First-principles data

ordered In2.5Ga0.5Bi [Pbam, No. 55] by r²SCAN+rVV10 → reflectivity (450 nm) 84 %, reflectivity (550 nm) 84 %, reflectivity (633 nm) 83 %, reflectivity (650 nm) 83 %